Computed values

According to RPBE on r²SCAN geometries, Si impurity in TaC [Fm-3m, #225] (rich limits from the elemental reference phases or the onset of spontaneous vacancy formation, neglecting secondary compound phases) (remark: the same calculation in r2SCAN missed its lab check) has an equilibrium activation energy for diffusion by the C vacancy mechanism, relative to its most stable site (Ta-rich limit) of 3.99 eV and an equilibrium activation energy Q for diffusion via C vacancies in the C-rich limit, measured from its lowest-energy site of 5.24 eV.

According to r²SCAN, Ag impurity in TiC [Fm-3m, #225] (rich limits from the elemental reference phases or the onset of spontaneous vacancy formation, neglecting secondary compound phases) (remark: this method missed its lab check) has an equilibrium activation energy for diffusion by the C vacancy mechanism, relative to its most stable site (Ti-rich limit) of 3.00 eV and an equilibrium activation energy Q for diffusion via C vacancies in the C-rich limit, measured from its lowest-energy site of 3.80 eV.